Calculated properties

According to r²SCAN, cleavage along a (001) plane doped with Ta at Mo sites in MoSi₂ in I4/mmm (C11b, Ta areal density 2.44 atoms/nm², i.e. 1 per 4 primitive cells of the cleavage plane, no net charge, cleavage between layers separated by 1.33 Å, symmetric Si termination) has a cohesive stress at a rigid separation of 2.2 Å of 5.13 GPa.

At the r²SCAN level, decohesion at a (111) layer of interstitial hydrogen atoms in Ir in Fm3̄m (Γ_H = 31.27 nm⁻² (2 per primitive 2D cell), cell charge q = 0, cleaved between atomic planes spaced by 2.22 Å) (remark: the guests by themselves already part the crystal) shows a cohesive stress at a rigid separation of 0.25 Å of 0.79 GPa, a cohesive stress at a rigid separation of 0.45 Å of 1.10 GPa, a cohesive stress at a rigid separation of 0.58 Å of 1.13 GPa, a cohesive stress at a rigid separation of 0.65 Å of 1.13 GPa, a cohesive stress at a rigid separation of 0.9 Å of 0.99 GPa and a cohesive stress at a rigid separation of 1.4 Å of 0.59 GPa.